Simulation summary

TiNbCo6 (P-6m2), neutral Co vacancy (site 1 of 2), 24-atom cell by DFT-HSE06 → density of states N(E) averaged over approximately E$_F$ ± 0.4 eV 0.400 states/eV per atom, spin polarization around the Fermi energy -37.75 %, net spin magnetic moment per cell 16.3 μ_B, largest on-site spin moment 1.602 μ_B
TaSi2 (P3112), Ti substituting for Si, 1 in 18 by OFR2 → density of states N(E) averaged over approximately E$_F$ ± 0.4 eV 0.331 states/eV per atom
tetragonal BiCuCaBaO$_5$ (P4mm, no. 99) by DFT-r2SCAN (remark: doubtful) → density of states N(E) averaged over approximately E$_F$ ± 0.4 eV 0.197 states/eV per atom
monoclinic Sn$_2$NiCa$_2$ (C2/m, no. 12), aluminum-for-tin substitution ($\mathrm{Al_{Sn}}$) (9-fold site), 1 of 12 replaced by r2SCAN+rVV10 → density of states N(E) averaged over approximately E$_F$ ± 0.4 eV 0.530 states/eV per atom
monoclinic ordered W$_{0.75}$Mo$_{0.25}$ (C2/m, no. 12) by DFT-PBEsol → density of states N(E) averaged over approximately E$_F$ ± 0.4 eV 0.523 states/eV per atom
Nb3Mo (Fm-3m), V substituting for Mo, 1 in 8 by AM05 → density of states N(E) averaged over approximately E$_F$ ± 0.4 eV 1.160 states/eV per atom
monoclinic TaHf$_2$Mg$_3$N$_6$ (C2/m, no. 12), neutral magnesium-on-hafnium antisite defect ($\mathrm{Mg_{Hf}}$), supercell of 36 atoms by r2SCAN+rVV10 → density of states N(E) averaged over approximately E$_F$ ± 0.4 eV 0.090 states/eV per atom
TiIrCo2 (P4/mmm), neutral Co-on-Ir antisite, 32-atom cell by DFT-PBEsol → density of states N(E) averaged over approximately E$_F$ ± 0.4 eV 1.211 states/eV per atom, spin polarization around the Fermi energy -2.04 %, net spin magnetic moment per cell 0.811 μ_B, largest on-site spin moment 0.208 μ_B
tetragonal Ni$_6$SbTe$_2$ (I4mm, no. 107), bromine-for-tellurium substitution ($\mathrm{Br_{Te}}$) (8-fold site), 1 of 8 replaced by DFT-r2SCAN → density of states N(E) averaged over approximately E$_F$ ± 0.4 eV 0.725 states/eV per atom
Rb2OsF6 (Fm-3m), neutral F vacancy, 36-atom cell by DFT-PBEsol → density of states N(E) averaged over approximately E$_F$ ± 0.4 eV 0.462 states/eV per atom, spin polarization around the Fermi energy -99.51 %, net spin magnetic moment per cell 9 μ_B, largest on-site spin moment 1.597 μ_B
triclinic Zr$_3$Sc$_2$CaN$_6$ (P$\bar{1}$, no. 2), neutral missing zirconium atom ($\mathrm{V_{Zr}}$) (site 1 of 2), supercell of 36 atoms by HISS → density of states N(E) averaged over approximately E$_F$ ± 0.4 eV 0.104 states/eV per atom
tetragonal Ni$_2$B (I4/mcm, no. 140), aluminum-for-boron substitution ($\mathrm{Al_{B}}$), doped with 25% aluminum by optB88-vdW (remark: doubtful: the k-mesh, or the interpolation on it, may be too coarse) → density of states N(E) averaged over approximately E$_F$ ± 0.4 eV 0.663 states/eV per atom
triclinic WTa$_2$Zr$_3$C$_6$ (P1, no. 1) by rev-vdW-DF2 → density of states N(E) averaged over approximately E$_F$ ± 0.4 eV 0.304 states/eV per atom
trigonal In$_2$AuNiPd (P3m1, no. 156), neutral palladium-on-indium antisite defect ($\mathrm{Pd_{In}}$) (next to 3 Au and 6 Pd), supercell of 30 atoms by BEEF-vdW → density of states N(E) averaged over approximately E$_F$ ± 0.4 eV 0.484 states/eV per atom
ZrTiNbN3 (C2/c) by DFT-PBEsol → density of states N(E) averaged over approximately E$_F$ ± 0.4 eV 0.408 states/eV per atom
W (Im-3m), Zr substituting for W, 1 in 32 by revTPSS → density of states N(E) averaged over approximately E$_F$ ± 0.4 eV 0.448 states/eV per atom
rhombohedral PtMg$_2$Sr (R3m, no. 160) by OFR2 → density of states N(E) averaged over approximately E$_F$ ± 0.4 eV 0.575 states/eV per atom
trigonal TaZr$_2$HfN$_4$ (P3m1, no. 156), neutral missing hafnium atom ($\mathrm{V_{Hf}}$), supercell of 32 atoms by DFT-PBEsol → density of states N(E) averaged over approximately E$_F$ ± 0.4 eV 0.243 states/eV per atom
rhombohedral Al$_3$MoSc$_2$ (R$\bar{3}$m, no. 166), hafnium-for-scandium substitution ($\mathrm{Hf_{Sc}}$), 1 of 16 replaced by DFT-PBEsol → density of states N(E) averaged over approximately E$_F$ ± 0.4 eV 0.737 states/eV per atom
BaAuO2 (P63/mmc), N substituting for O, 1 in 16 by r2SCAN+D3(BJ) → density of states N(E) averaged over approximately E$_F$ ± 0.4 eV 1.093 states/eV per atom
trigonal CuAg$_2$ (P$\bar{3}$m1, no. 164), lithium-for-silver substitution ($\mathrm{Li_{Ag}}$) (site 1 of 3), 1 of 24 replaced by HSE12 → density of states N(E) averaged over approximately E$_F$ ± 0.4 eV 0.217 states/eV per atom
monoclinic Al$_8$HfSc$_3$ (Cm, no. 8), neutral hafnium-on-scandium antisite defect ($\mathrm{Hf_{Sc}}$) (next to 12 Al and 4 Sc), supercell of 36 atoms by DFT-HSE06 → density of states N(E) averaged over approximately E$_F$ ± 0.4 eV 0.332 states/eV per atom
triclinic W$_3$TaS$_5$Se$_3$ (P1, no. 1) by HSE06+D3(BJ) → density of states N(E) averaged over approximately E$_F$ ± 0.4 eV 0.181 states/eV per atom
orthorhombic Al$_6$Ni$_2$CoRu$_3$ (Amm2, no. 38) by DFT-HSE06 (remark: doubtful) → density of states N(E) averaged over approximately E$_F$ ± 0.4 eV 0.235 states/eV per atom